AsP$_3$Sb$_4$Y$_8$ in I4/mmm, #139 was studied in PBEsol+SOC, where its N(E) within ~0.4 eV of E$_F$ equals 0.142 states/eV per atom.
Within OFR2, CrRh$_5$V$_2$ in Cm, #8 (remark: doubtful) is found to have a N(E) within ~0.4 eV of E$_F$ of 0.962 states/eV per atom, a spin polarization P close to the Fermi level of 1.41 % and a largest on-site spin moment of 2.139 μB.
Co$_2$InNi$_2$U in Pm, #6 was studied in PBEsol, where its N(E) within ~0.4 eV of E$_F$ equals 1.197 states/eV per atom and its ΔE relative to the Imm2 configuration equals -2.524 meV/atom.
Within HSE06, Ti2Co5NiAl4 in I4/mmm is found to have a N(E) within ~0.4 eV of E$_F$ of 0.438 states/eV per atom.
Within r²SCAN, Fe$_6$Ge$_6$Mn in P6/mmm, #191 (+2% uniaxial strain along [11-20], other dimensions held) is found to have a N(E) within ~0.4 eV of E$_F$ of 0.456 states/eV per atom, a spin polarization P close to the Fermi level of -19.91 %, a largest on-site spin moment of 3.964 μB, a strain energy per atom of 3.995 meV/atom and a uniaxial tensile stress (negative in compression) of 4.683 GPa.
Co$_3$Ga$_2$Ge in Cmmm, #65 (spins alternating (001) planes) was studied in PBEsol, where its N(E) within ~0.4 eV of E$_F$ equals 0.720 states/eV per atom, its largest on-site spin moment equals 0.297 μB and its energy difference ΔE relative to the calculation started from ferromagnetic (FM) order equals 19.13 meV per Co atom.
Ge$_3$Si$_5$Ti$_4$ in Cm, #8 (on the lattice of Zr4Si5Ge3) was studied in HSE06, where its N(E) within ~0.4 eV of E$_F$ equals 0.310 states/eV per atom.
Within r²SCAN, CoPtSi$_2$Zr in F222, #22 is found to have a N(E) within ~0.4 eV of E$_F$ of 0.554 states/eV per atom.
CaIr$_3$LaRh in R-3m, #166 (on the lattice of SrCaIr3Rh) was studied in LAK, where its N(E) within ~0.4 eV of E$_F$ equals 0.725 states/eV per atom.
Al$_4$CoCu$_3$Ta$_4$ in Amm2, #38 (at 20 GPa) was studied in MS-PBEl, where its N(E) within ~0.4 eV of E$_F$ equals 0.659 states/eV per atom.
Within r²SCAN, Co$_4$FeNi$_8$ in C2/m, #12 is found to have a N(E) within ~0.4 eV of E$_F$ of 0.886 states/eV per atom, a spin polarization P close to the Fermi level of -68.14 % and a largest on-site spin moment of 3.026 μB.
Within rMS-RPBEl, BPt$_4$U in P6/mmm, #191 (+1% biaxial strain in the (11-20) plane) (remark: doubtful: the cells may be in different spin or electronic states, so their differences needn't come from the stated change) is found to have a N(E) within ~0.4 eV of E$_F$ of 0.920 states/eV per atom, a spin polarization P close to the Fermi level of 64.01 % and a largest on-site spin moment of 2.199 μB.
Within HSE06, Al$_2$CoNbNi$_2$ in Pmma, #51 is found to have a N(E) within ~0.4 eV of E$_F$ of 0.427 states/eV per atom.
Al$_4$Co$_2$Ni$_3$Pt$_3$ in Pm, #6 (at 10 GPa) was studied in v2-sregTM, where its N(E) within ~0.4 eV of E$_F$ equals 0.665 states/eV per atom, its spin polarization P close to the Fermi level equals -26.49 % and its largest on-site spin moment equals 1.441 μB.
NiReSn in P-42m, #111 was studied in PBEsol, where its N(E) within ~0.4 eV of E$_F$ equals 1.052 states/eV per atom and its ΔE relative to the F-43m configuration equals -61.74 meV/atom.
Within LDA, CrN in I4/mmm is found to have a N(E) within ~0.4 eV of E$_F$ of 0.908 states/eV per atom and a largest on-site spin moment of 1.971 μB. Measurements on CrN (phase not stated) find an ordered moment of 2.36 μB (for Cr, 4.2 K, low-temperature distorted phase, neutron diffraction).
Within AM05, Co$_5$Nb in Cmmm, #65 (spins ferromagnetic) is found to have a N(E) within ~0.4 eV of E$_F$ of 1.215 states/eV per atom, a spin polarization P close to the Fermi level of -27.50 % and a largest on-site spin moment of 1.137 μB.
Within LDA, Mo$_3$S$_2$Te$_6$Ti in P3m1, #156 (at 1.5 GPa) is found to have a N(E) within ~0.4 eV of E$_F$ of 0.338 states/eV per atom.
Within HLE17, Ni8AgAl3 in P-6m2 (remark: doubtful: the average over energy may be far from the value at the Fermi level itself, and can even change the other way) is found to have a N(E) within ~0.4 eV of E$_F$ of 0.614 states/eV per atom.
Within LDA (VWN), S$_6$Se$_4$Sn$_4$V in P3m1, #156 is found to have a N(E) within ~0.4 eV of E$_F$ of 0.286 states/eV per atom, a spin polarization P close to the Fermi level of 59.12 % and a largest on-site spin moment of 1.276 μB.
Al$_2$Mn$_7$O$_6$ in C2/m, #12 was studied in r²SCAN, where its N(E) within ~0.4 eV of E$_F$ equals 0.403 states/eV per atom, its spin polarization P close to the Fermi level equals 29.77 % and its largest on-site spin moment equals 3.865 μB.
MoWIr6Ge8 in R3 (at 8 GPa) was studied in LDA, where its N(E) within ~0.4 eV of E$_F$ equals 0.496 states/eV per atom.
SeTe$_2$Ti$_3$ in C2/m, #12 was studied in LDA, where its N(E) within ~0.4 eV of E$_F$ equals 0.784 states/eV per atom.
MgTaPtAu in P4mm was studied in r²SCAN, where its N(E) within ~0.4 eV of E$_F$ equals 0.544 states/eV per atom.